Simulation summary

Task: estimate the ωB97X-D3(BJ) result for the MoOCl3 + SiH2Cl2 → MoO(SiHCl2)Cl2 + HCl silylation transition state in the gas phase (doublet reaction channel).
Answer: interatomic distance R(H-Cl) of the incipient bond 1.47 Å and Mayer bond index for the forming H-Cl bond 0.52

Task: estimate the ωB97X-D3(BJ) result for the transition state of the gas-phase silylation Ni(tmeda)Cl2 + SiH2Cl2 → Ni(SiHCl2)(tmeda)Cl + HCl (singlet path; tmeda: tetramethylethylenediamine) (remark: spin-contaminated).
Answer: interatomic distance R(H-Cl) of the incipient bond 1.75 Å and Mayer bond index for the forming H-Cl bond 0.32